First-principles data

CuNi3O6 [P-1], element: Ni | r2SCAN, initial state alone | mean initial-state estimate of the Ni 2p3/2 binding energy: 854.18 eV | range of the initial-state estimates of Ni 2p3/2 over the sites: 0.42 eV